## uncovered (0001) face of ruthenium, surface Ru atom (bonded to H and 9 Ru; level with the adsorbate-free surface's top heavy atom; one of 3 alike) beside the adsorbed product of the step N2H4 → NHNH2* + H* (N2H4 dissociates at a bond to H), surface coverage 0.99 nm⁻²
RPBE ΔSCF on r2SCAN+rVV10 geometries results
remark: the product may have lower forms
Fermi-referenced Ru 3d5/2 XPS binding energy calibrated to a single measured peak: 279.69 eV
Ru 3d5/2 core-level shift with respect to the substrate line: -0.30 eV